First-principles data

crystal & space group & method & result \\
\hline
Sr4InGe3 & Pmm2 & r2SCAN meta-GGA & average atomic basin volume of strontium from Bader analysis 22.1 Å³; average atomic basin volume of indium from Bader analysis 41.5 Å³; average atomic basin volume of germanium from Bader analysis 38.5 Å³ \\
platinum lead silicide (Pt5PbSi) & P4/mmm & r2SCAN meta-GGA & reflectance at 450 nm 63 %; reflectance at 550 nm 62 %; reflectance at 633 nm 63 %; reflectance at 650 nm 64 % \\
nickel palladium gallium fluoride (NiPdGaF6) & C2/c & r2SCAN+U shifted to the HSE06 gap & refractive index n for 589 nm light polarised at 31° to the c axis 1.55; RI at 589 nm (along b) 1.57; RI at 589 nm (vibration direction 26° from a) 1.58 \\
HgZnO2 & Pna21 & r2SCAN meta-GGA & conduction-band density-of-states effective mass 0.34 mₑ; conduction-band effective DOS at 300 K 5e+18 per cm³; E_CB2 − E_CB1 2.34 eV; hole mass 4.1 mₑ; effective hole mass for density of states calculations 12 mₑ; effective density of states in the valence band at 300 K 9.9e+20 per cm³ \\
KPuCl6 & C2/m & r2SCAN+rVV10 & zz component of the K electric-field-gradient tensor in its principal axis system -0.47 ×10²¹ V/m²; asymmetry parameter of the electric field gradient at K 0.05; K NQCC (absolute value) 0.682 MHz; highest-frequency K NQR line 0.341 MHz \\
V2WRu intermetallic & Fm-3m & r2SCAN meta-GGA & bare plasma frequency ωpl 3.56 eV; Fermi-surface rms average of vF 4.54 ×10⁵ m/s; electrical resistivity times electron MFP 19.6 ×10⁻¹⁶ Ω m² \\
SrPd2Ga3 & P6/mmm & r2SCAN meta-GGA & Pd NQCC (absolute value) 19.4 MHz; highest-frequency Pd NQR line 5.82 MHz; zz component of the Ga electric-field-gradient tensor in its principal axis system -7.12 ×10²¹ V/m²; asymmetry parameter of the electric field gradient at Ga 0.33; Ga NQCC (absolute value) 29.5 MHz; highest-frequency Ga NQR line 15.0 MHz \\
MnBaGeS4 & Fdd2 & r2SCAN+rVV10 & shortest Ge–S distance 2.20 Å; shortest Mn–S distance 2.37 Å; shortest Ba–S distance 3.20 Å \\
praseodymium yttrium vanadium oxide (PrY3V4O16) & C222 & r2SCAN shifted to the HSE06 gap & refractive index along the a axis at 589 nm 2.19; RI at 589 nm (along b) 2.01; nc(589 nm) 2.01 \\
niobium antimonide (NbSb2) & C2/m & r2SCAN meta-GGA & percentage of solar radiation absorbed by an opaque slab 51 %; T_lum (film thickness 10 nm) 20 %; spectral width of the indefinite-permittivity range 0.00 eV; absorptive part ε2 of the interband dielectric function averaged from 800 to 2500 nm 17 \\
BaAgIn2 intermetallic & R-3m & r2SCAN meta-GGA & ρλ along the worst axis 44.8 ×10⁻¹⁶ Ω m² \\
Hf2Pd2In intermetallic & P4/mbm & r2SCAN meta-GGA & density of states at the Fermi energy including spin-orbit interaction 0.47 per eV per atom \\